r²SCAN ΔSCF on r²SCAN+rVV10 geometries gives an N atom (in C7H13N2Ti; bonded to 2 H and Ti; accepting an H bond from N, donating an H bond to N) of the adsorbed product of the step N-Ti(C5H5)(NMe2)2* + NH3 → N-Ti(C5H5)(NH2)(NMe2)* + HNMe2 (earlier: TiCp(NMe2)3 binds at N-H and loses NMe2 as HNMe2) on NH/TiN(111) (1 ML, bulk-continuation N sites) (1.08 nm⁻² coverage) (remark: its lab check passed, but had no case like this; an idealized termination; the product may have lower forms; the hole is probably overscreened in this small cell) a core-level N 1s binding energy (from the Fermi level, calibrated to one measured line) of 398.19 eV, a core-level N 1s binding-energy shift (relative to the substrate's own line) of 0.97 eV and a final-state (screening) part of the N 1s shift (relative to the substrate's own line) of 1.31 eV.
HSE06 ΔSCF on r²SCAN+rVV10 geometries gives an O atom (in C4FeO4; bonded to C; 2.7 Å above the adsorbate-free surface's top heavy atom; one of 2 alike) of the adsorbed product of the step Fe(CO)5 → Fe(CO)4* + CO on hydroxylated α-Al2O3 (0001) facet with bridge-bonded OH at a surface concentration of 15.3/nm² (0.73 nm⁻² coverage) (remark: its lab check passed, but had no case like this; the product may have lower forms; less sure, as electrons probably drifted into a level that the hole pulls down) a core-level O 1s binding energy (from the vacuum level of the adsorbate-free surface, calibrated to one measured line) of 538.03 eV and a core-level O 1s binding-energy shift (relative to the substrate's own line) of 3.88 eV.